Computed values

Mo0.943W0.057Se2 (R3m), random alloy | HSE06 | calculated band gap in the presence of spin-orbit coupling: 1.39 eV | calculated min. direct gap: 1.89 eV | calculated band gap bowing parameter: -0.05 eV
AgInSe1.792S0.208 (I-42d), random alloy | HSE06 | calculated band gap in the presence of spin-orbit coupling: 0.96 eV | calculated band gap bowing parameter: 0.01 eV
Cu0.25Ag1.75CdSiS4 (Pmn2_1), random-alloy phase | HSE06 | calculated band gap in the presence of spin-orbit coupling: 2.20 eV | calculated band gap bowing parameter: 0.12 eV
InPt5P (P4/mmm) | r2SCAN | calculated band gap in the presence of spin-orbit coupling: 0.00 eV
AgAl0.35In0.65Te2 (I-42d), random-alloy phase | HSE06 | calculated band gap in the presence of spin-orbit coupling: 1.14 eV | calculated band gap bowing parameter: 0.30 eV
Sc0.375La0.625VO4 (I4_1/amd), random-alloy phase | HSE06 | calculated band gap in the presence of spin-orbit coupling: 4.31 eV | calculated band gap bowing parameter: 0.56 eV
Zr0.741Hf0.259Se2 (P-3m1), random-alloy phase | HSE06 | calculated band gap in the presence of spin-orbit coupling: 0.84 eV | calculated min. direct Eg (sampled k-points): 1.89 eV | calculated band gap bowing parameter: 0.08 eV
Sr3Si0.625Ge0.375O (Pnma), random-alloy phase | HSE06 | calculated band gap in the presence of spin-orbit coupling: 0.68 eV | calculated band gap bowing parameter: 0.06 eV
Ag0.35Cu0.65InTe2 (I-42d), random-alloy phase | HSE06 | calculated band gap in the presence of spin-orbit coupling: 0.82 eV | calculated band gap bowing parameter: 0.06 eV
Sr3Si0.375Ge0.625O (Pnma), random alloy | HSE06 | calculated band gap in the presence of spin-orbit coupling: 0.68 eV | calculated band gap bowing parameter: 0.06 eV
Sn0.743Sr0.257Te (Fm-3m), random alloy | HSE06 | calculated band gap in the presence of spin-orbit coupling: 1.04 eV
Cu2MgSiSe1.5S2.5 (Pmn2_1), random-alloy phase | HSE06 | calculated band gap in the presence of spin-orbit coupling: 2.67 eV | calculated band gap bowing parameter: 0.13 eV
In2Si1.5Ge0.5O7 (C2/m), random-alloy phase | HSE06 | calculated band gap in the presence of spin-orbit coupling: 4.48 eV | calculated min. direct gap: 4.53 eV | calculated band gap bowing parameter: 0.16 eV
Sn0.633Ge0.367 (Fd-3m), random-alloy phase | HSE06 | calculated band gap in the presence of spin-orbit coupling: 0.00 eV | calculated band gap bowing parameter: 1.75 eV
BaPdSn3 (I4mm) | r2SCAN | calculated band gap in the presence of spin-orbit coupling: 0.00 eV
AgInS1.8Te0.2 (I-42d), random-alloy phase | HSE06 | calculated band gap in the presence of spin-orbit coupling: 1.29 eV | calculated band gap bowing parameter: 1.33 eV | SOC-corrected bandgap bowing parameter: 1.21 eV